First-principles data

SiOCH model surface of methylated a-SiO2 (2.8 Si-CH3/nm², 1.4 OH/nm²), full inhibitor layer of aniline (bound by aniline → C6H6N* + H*, opening a bond of the surface), in-plane cell area 1.45 nm², areal density of 4.1 molecules/nm² / optB88-vdW//r2SCAN+rVV10 (remark: r2SCAN+rVV10 missed its lab check on layers' densities and losses; one patch of a glass that a learned potential made; sensitive to the site; the layer with a gap isn't in its best packing; the slab may have a lower form; this layer may not form) / reaction energy of re-inserting the least stable molecule into the layer -0.75 eV